half-Heusler SnRhTa; GLLB-SC; theoretical minimum direct gap minus fundamental gap from GLLB-SC 0.32 eV
Cs2HfO3 [Cmcm]; GLLB-SC; theoretical minimum direct gap minus fundamental gap from GLLB-SC 0.01 eV
CuCoSe2Br4 [Fdd2]; GLLB-SC; theoretical minimum direct gap minus fundamental gap from GLLB-SC 0.03 eV
orthorhombic SnCsBr₃; GLLB-SC; theoretical minimum direct gap minus fundamental gap from GLLB-SC 0.00 eV
orthorhombic Ca₂Si; GLLB-SC; theoretical minimum direct gap minus fundamental gap from GLLB-SC 0.00 eV
Tl₃CsF₄ [Cm, monoclinic]; GLLB-SC; theoretical minimum direct gap minus fundamental gap from GLLB-SC 0.01 eV
ZnLi₂SiS₄ [I4̄, tetragonal]; GLLB-SC; theoretical minimum direct gap minus fundamental gap from GLLB-SC 0.07 eV
KSn2IrS6 [C2/m]; GLLB-SC; theoretical minimum direct gap minus fundamental gap from GLLB-SC 0.05 eV